Computed values

Q: What does DFT (PBEsol) give for neutral Pb on the Cd site in SrPbCdO2Cl2 (Cm) (28-atom cell, from the pure elements)?
A: The formation energy is 0.72 eV.

Q: What does SevenNet-l3i5 (machine-learned potential) give for neutral Ge on the Pd site in NbPdGe (P-62m) (27-atom cell, from the pure elements)?
A: The formation energy is 1.21 eV.